Simulation summary

Compound	Space group	Theory	⟨d<sub>NN</sub>⟩ (Zn site, 6-fold coordination) [Å]
BaSrPt2Zn3	Cm	r2SCAN	2.708
Ge<sub>2</sub>Zn<sub>2</sub>S<sub>3</sub>Te	Cm	PBEsol	2.784
Zn2P2O7	P21/c	r2SCAN	2.143
BaSrZnLaTe4	P2/m	r2SCAN	3.105
ZnPb<sub>2</sub>SnS<sub>4</sub>	C2/m	PBEsol	2.609
PbZnSSe	P2/m	r2SCAN	2.852
Mg<sub>2</sub>ZnHg<sub>3</sub>O<sub>6</sub>	C2/m	PBEsol	2.121
Zn<sub>4</sub>Sn<sub>2</sub>S<sub>3</sub>Se<sub>3</sub>	Cm	PBEsol	2.860
ZnV2Se4	C2/m	r2SCAN	2.630
ZnSbSe<sub>2</sub>I	C2/m	HSE06	2.748
Zn6SnS3Se4	Cm	PBEsol	2.773